DFT results

a Si dangling bond (backed by three N) near the interface of Si3N4 on the polar faces of Al0.25Ga0.75N, 5.1 Å into the amorphous Si3N4 from interface 2, the N face, (000-1), of Al0.25Ga0.75N against Si3N4, total charge 0, reaction: among the atoms of Si-H + NH3, a step that breaks Si-H, Si-H and N-H and forms Si-H, Si-H and H-N by r²SCAN+rVV10 (remark: one path at one site in one model; not checked against measurements) => energy of the initial state with respect to a lone neutral passivated site and a free NH₃ molecule 0.22 eV, E_FS relative to isolated neutral passivated site + NH₃(g) 0.22 eV
SiO2 on Si(001) (model 2), Si dangling bond (backed by three Si, a centre of the Pb family) near the interface, 1.2 Å into the Si from interface 2, total charge 0, reaction: Si-H + NH3 → Si-NH2 + H2 by r²SCAN+rVV10 (remark: one path at one site in one model; the bonds that change differ from those named; not checked against measurements) => energy of the initial state with respect to a lone neutral passivated site and a free NH₃ molecule -0.27 eV, transition state (TS) energy with the non-interacting neutral passivated defect and NH₃ gas molecule as the reference 1.72 eV